- ZrCo2BSi (I4mm, No. 107), carbon incorporated on the boron sublattice (CB), 1 of 5 replaced: HISS density of states within about 0.4 eV of the Fermi energy 0.255 states/eV per atom
- AuCu2NiSn2 (C2/m): WC density of states within about 0.4 eV of the Fermi energy 0.362 states/eV per atom
- NiAu2Zn3, (101) film, about 9 Å thick (on the ordered crystal's own axes), with Ag for the outermost Au: DFT-PBEsol density of states within about 0.2 eV of the Fermi energy 0.347 states/eV per atom
- Ti10NiSnSb4 (C2, No. 5), neutral titanium-on-antimony antisite (TiSb), vs. pure elements, 32 atoms/cell: hybrid DFT (HSE06) (remark: doubtful: it includes the strain energy of another functional's geometry) formation energy E_f 2.37 eV